Q: What does r²SCAN+rVV10 give for AlF3(01-12) grown on Ca3SnO(100), fit 2?
A: The W_sep is 1.20 J m-2, the shortest film–substrate distance is 1.77 angstrom and the dipole potential step across the interface is 2.68 eV.